- wurtzite AlN, complex of S substituting for N and Li substituting for Al, charge +2, spin 3/2, about C3v symmetry, nucleus: Al with 3 N at 1.85 to 1.86 Å and 1 S at 2.27 Å, 3.21 Å from the atom with the most spin, mean of 3 alike: DFT-HSE06 (remark: the ground state is unsure; the isotropic part lacks core polarization) a_iso(²⁷Al) 0.69 MHz, axial part b of the aluminum-27 hyperfine interaction (A∥ = A_iso + 2b) 0.56 MHz
- theta-Al2O3, complex of N substituting for O and Ga substituting for Al, charge 0, spin 1/2, on the Al site with 4 O at a mean 1.77 Å and the O site with 3 Al at a mean 1.79 Å, about C1 symmetry, nucleus: Al with 5 O at 1.88 to 2.02 Å and 1 N at 1.90 Å, 1.9 Å from the atom with the most spin: PBEsol on HSE06 geometries (remark: the isotropic part lacks core polarization) a_iso(²⁷Al) -26.5 MHz, axial part b of the aluminum-27 hyperfine interaction (A∥ = A_iso + 2b) 0.83 MHz